Calculated properties

The nearest metal to an H on metal at an O vacancy holding two H (charge +2) in amorphous-phase InGaZnO4 was studied in LAK ΔSCF on r²SCAN geometries (remark: not checked against measurements; a learned potential made the glass; some sites aren't minima in HSE06), where its 1σ spread of the In 3d core-level binding-energy shift over 4 sites where that atom is In equals 0.25 eV.